First-principles data

GeSi2N4 (010) surface [P21/m, no. 11], thickness t = 5.9 Å / PBE+D3(BJ) / calculated band-gap energy 1.7 eV